orthorhombic (Pca2_1) Hf0.5Zr0.5O2(001) ferroelectric capacitor with Ta-terminated TaN(111) electrodes at zero bias, 8 cation planes thick, ordered alloy, rock-salt TaN strained to fit the film, abrupt single-domain model, polarization counted from cubic fluorite, with 1/2 F added for each outermost cation at its top interface, polarized toward the top interface, at the interface that the polarization points toward by r2SCAN+rVV10 (remark: not checked against measurements; an electrode reconstructed; the film reconstructed here) -> 2D density of Hf(film)···Ta(electrode) close contacts 13.9 per nm², minimum Hf(film)–Ta(electrode) interatomic distance d_min 2.96 angstrom, average Hf–Ta contact length (Hf in the film, Ta in the electrode) 3.49 angstrom, 2D density of Zr(film)···Ta(electrode) close contacts 12.6 per nm², minimum Zr(film)–Ta(electrode) interatomic distance d_min 3.01 angstrom, average Zr–Ta contact length (Zr in the film, Ta in the electrode) 3.39 angstrom